elementary step CHOH* → COH* + H* at the Ni/Si-terminated (111) surface of NiSi
functional: RPBE//rev-vdW-DF2
E$_{TS}$ − E$_{IS}$, with the adsorbed reactant as initial state: 0.88 eV

MoO$_2$Br$_2$(ads) → MoOBr$_2$(ads) + O(ads) on the Mo(110) surface
functional: rev-vdW-DF2
remark: this method missed its lab check; it probably has a faster way to split; further bonds break past the saddle
E$_{TS}$ − E$_{IS}$, with the adsorbed reactant as initial state: 0.36 eV
energy of the activated complex relative to the reactant in the gas phase: -5.08 eV

CH$_3$CO(ads) → CH$_2$CO(ads) + H(ads) on the W(110) surface
functional: optB88-vdW//rev-vdW-DF2
remark: the same calculation in rev-vdW-DF2 missed its lab check
E$_{TS}$ − E$_{IS}$, with the adsorbed reactant as initial state: 0.46 eV

SiHCl$_3$* dissociation to SiCl$_3$* + H* over Si-terminated TiSi(210) (lattice constants b < c < a)
functional: optB88-vdW//rev-vdW-DF2
remark: the same calculation in rev-vdW-DF2 missed its lab check
E$_{TS}$ − E$_{IS}$, with the adsorbed reactant as initial state: 0.02 eV
energy of the activated complex relative to the reactant in the gas phase: -1.38 eV

Al(C$_2$H$_5$)$_3$Cl(ads) → Al(C$_2$H$_5$)$_2$Cl(ads) + C$_2$H$_5$(ads) on mixed-terminated (Al/Co) CoAl(110)
functional: RPBE//rev-vdW-DF2
remark: close to its periodic image, so may depend on the cell's size; the barrier may be too low, as DFT didn't follow the whole path
E$_{TS}$ − E$_{IS}$, with the adsorbed reactant as initial state: 0.07 eV

elementary step Ta(NH$_3$)Cl* → Ta(NH$_2$)Cl* + H* on the N-terminated (10$\bar{1}$1) surface of ε-phase TaN
functional: r2SCAN+rVV10//rev-vdW-DF2
remark: the same calculation in rev-vdW-DF2 missed its lab check
E$_{TS}$ − E$_{IS}$, with the adsorbed reactant as initial state: 0.55 eV

elementary step CH$_4$* → CH$_3$* + H* at the Al/Sc-terminated (111) surface of Al$_3$Sc
functional: optB88-vdW//rev-vdW-DF2
remark: the same calculation in rev-vdW-DF2 missed its lab check
E$_{TS}$ − E$_{IS}$, with the adsorbed reactant as initial state: 1.38 eV
energy of the activated complex relative to the reactant in the gas phase: 1.16 eV

the reaction AlCl2F* → AlClF* + Cl* on Al-terminated Al3Ta(110)
functional: RPBE//rev-vdW-DF2
E$_{TS}$ − E$_{IS}$, with the adsorbed reactant as initial state: 0.52 eV
energy of the activated complex relative to the reactant in the gas phase: -1.09 eV

elementary step NH$_2$NH* → NHNH* + H* at the Hf/N-terminated (100) surface of HfN
functional: rev-vdW-DF2
remark: this method missed its lab check; the program warned about an electronic state
E$_{TS}$ − E$_{IS}$, with the adsorbed reactant as initial state: 1.02 eV

reaction CCHC* → CHC* + C* on Ru(0001) precovered with 3.9 CN per nm², periodic surface cell of 1.02 square nanometres
functional: optB88-vdW//rev-vdW-DF2
remark: the same calculation in rev-vdW-DF2 missed its lab check on clean surfaces' barriers; the layer rearranges into a higher form than its reference, and a lower one may exist
E$_{TS}$ − E$_{IS}$, with the adsorbed reactant as initial state: 1.14 eV

dissociation of adsorbed CH$_4$ into adsorbed CH$_3$ and adsorbed H on the Ru/Si-terminated (110) surface of CsCl-type RuSi
functional: RPBE//rev-vdW-DF2
E$_{TS}$ − E$_{IS}$, with the adsorbed reactant as initial state: 1.31 eV
energy of the activated complex relative to the reactant in the gas phase: 1.39 eV

decomposition of adsorbed CH$_3$O to adsorbed CH$_3$ and adsorbed O on the silicon-terminated (10$\bar{1}$1) face of hexagonal MoSi$_2$
functional: optB88-vdW//rev-vdW-DF2
remark: the same calculation in rev-vdW-DF2 missed its lab check
E$_{TS}$ − E$_{IS}$, with the adsorbed reactant as initial state: 1.68 eV